crystal, case, functional, remark, result
"aminated monoclinic HfO2(001), with 3.8 bridging NH2 and 3.8 bridging OH per nm², then modified (added HCl: 1.9 per nm²)", "recoil ejection of HfCl from the surface, kick along the outward normal to the group HfCl as a whole with ligands that it shared with its neighbours, which has 6 Hf-O and 1 Cl-Hf bonds to the surface and whose Hf lies 3.18 Å below the highest atom, 1.06 nm² cell at 0 K", PBEsol on r²SCAN geometries, not checked against measurements, ΔE for removal of neutral HfCl to infinity (all atoms frozen) 22.78 eV
"amorphous SiO2 bearing OH, reconstructed and then loaded with 2.8 HF per square nanometre", "recoil ejection of SiF2 from the surface, SiF2 with 2 Si-O bonds to the surface given a translational kick straight out along the normal, its Si starting 3.09 Å under the highest atom, in a 1.45 nm² cell at 0 K", RPBE on r²SCAN geometries, not checked against measurements; a learned potential made the glass, ΔE for removal of neutral SiF2 to infinity (all atoms frozen) 8.86 eV
pristine Si(100) in the p(2×2) buckled-dimer reconstruction after an uptake of 1.7 H atoms nm⁻², "recoil ejection of SiH from the surface, surface-normal impulse toward the vacuum on all of SiH, linked to the slab by 3 Si–Si bonds, its Si located 1.38 Å below the uppermost atom, 1.18 nm² cell at 0 K", HSE06 on r²SCAN geometries, the same calculation in r2SCAN missed its lab check on differences between elements' cohesive energies, ΔE for removal of neutral SiH to infinity (all atoms frozen) 7.08 eV
GaN(10-10) with every top-layer Ga capped by one OH group and every top-layer N capped by one H, "recoil ejection of Ga(OH) from the surface, Ga(OH) with 3 Ga-N bonds to the surface given a translational kick straight out along the normal, its Ga starting 2.15 Å under the highest atom, in a 0.99 nm² cell at 0 K", r²SCAN+rVV10 on r²SCAN geometries, not checked against measurements, ΔE for removal of neutral Ga(OH) to infinity (all atoms frozen) 7.71 eV
AlN(0001) fully capped at the top Al atoms by OH (three in four) and H2O (one in four), "recoil ejection of H from the surface, T = 0 K, cell area A = 1.00 nm², outward recoil ⊥ surface, outermost H bound to 1 surface O", r²SCAN, not checked against measurements, rigid dissociation energy for loss of neutral H (no atoms relaxed) 5.34 eV
"Si0.5Ge0.5(100) (2×1), H-capped on every dimer atom, with 0.8 nm⁻² of the H exchanged for Cl", "recoil ejection of SiCl from the surface, SiCl with 3 Si-Ge bonds to the surface given a translational kick straight out along the normal, its Si starting 1.94 Å under the highest atom, in a 1.22 nm² cell at 0 K", r²SCAN+rVV10 on r²SCAN geometries, not checked against measurements, ΔE for removal of neutral SiCl to infinity (all atoms frozen) 6.07 eV
initially adsorbate-free Cu(110) slab with Br added at an areal density of 8.4 nm⁻², "recoil ejection of Br from the surface, 0.72 nm² slab at 0 K, outermost Br launched along the outward normal, 2 bonds to substrate Cu", r²SCAN, this method missed its lab check on differences between elements' cohesive energies, rigid dissociation energy for loss of neutral Br (no atoms relaxed) 2.96 eV
initially adsorbate-free Mo(100) slab with Cl added at an areal density of 1.3 nm⁻², "recoil ejection of Cl from the surface, 0.79 nm² slab at 0 K, outermost Cl launched along the outward normal, 2 bonds to substrate Mo", r²SCAN+rVV10 on r²SCAN geometries, the same calculation in r2SCAN missed its lab check on differences between elements' cohesive energies, rigid dissociation energy for loss of neutral Cl (no atoms relaxed) 4.77 eV
β-Si3N4(0001) functionalized with 6.0 F/nm² and 6.0 NH/nm², "recoil ejection of H from the surface, kick 25° from the outward normal at a random open azimuth to the H atom, which has 1 H-N bond to the surface and lies 0.45 Å below the highest atom, 1.50 nm² cell at 0 K", RPBE on r²SCAN geometries, not checked against measurements, rigid dissociation energy for loss of neutral H (no atoms relaxed) 4.76 eV
bare anatase TiO2(001), "recoil ejection of O from the surface, O atom 0.01 Å below the topmost atom, with 2 O-Ti bonds to the surface, recoil along the outward surface normal, 1.28 nm² cell, 0 K", PBEsol on r²SCAN geometries, not checked against measurements, rigid dissociation energy for loss of neutral O (no atoms relaxed) 9.05 eV
"amorphous InGaZnO4 slab, bare before 0.9 HBr per nm² were added", "recoil ejection of Br from the surface, 1.16 nm² slab at 0 K, outermost Br launched along the outward normal, 2 bonds to substrate Zn", RPBE on r²SCAN geometries, not checked against measurements; not converged with the k-mesh; a learned potential made the glass, rigid dissociation energy for loss of neutral Br (no atoms relaxed) 3.57 eV
initially adsorbate-free Al(111) slab with F added at an areal density of 3.6 nm⁻², "recoil ejection of AlF from the surface, outward-normal kick to the whole AlF group, 3 Al-Al and 2 Al-F bonds to the surface, Al 1.57 Å below the highest atom, 0.83 nm² cell, 0 K", r²SCAN, this method missed its lab check on differences between elements' cohesive energies, ΔE for removal of neutral AlF to infinity (all atoms frozen) 3.82 eV
pristine Ge(100) in the p(2×2) buckled-dimer reconstruction after an uptake of 1.6 Br atoms nm⁻², "recoil ejection of Br from the surface, T = 0 K, cell area A = 1.28 nm², outward recoil ⊥ surface, outermost Br bound to 1 surface Ge", r²SCAN, this method missed its lab check on differences between elements' cohesive energies, rigid dissociation energy for loss of neutral Br (no atoms relaxed) 3.29 eV
initially adsorbate-free Pt(111) slab with Cl added at an areal density of 1.2 nm⁻², "recoil ejection of Cl from the surface, 0.80 nm² slab at 0 K, outermost Cl launched along the outward normal, 3 bonds to substrate Pt", r²SCAN, this method missed its lab check on differences between elements' cohesive energies; r2SCAN probably overstates the slab's magnetism, rigid dissociation energy for loss of neutral Cl (no atoms relaxed) 2.93 eV
"initially bare cubic TaN(100), then modified (added O: 5.2 per nm²)", "recoil ejection of O from the surface, 0.77 nm² slab at 0 K, outermost O launched along the outward normal, 2 bonds to substrate Ta", RPBE on r²SCAN geometries, not checked against measurements, rigid dissociation energy for loss of neutral O (no atoms relaxed) 7.58 eV
"initially bare MgO(100), then modified (O replaced by 2 F: 2.8 per nm²)", "recoil ejection of Mg from the surface, kick along the outward normal to the Mg atom, which has 4 Mg-F bonds to the surface and is outermost, 1.41 nm² cell at 0 K", HSE06 on r²SCAN geometries, not checked against measurements, rigid dissociation energy for loss of neutral Mg (no atoms relaxed) 14.46 eV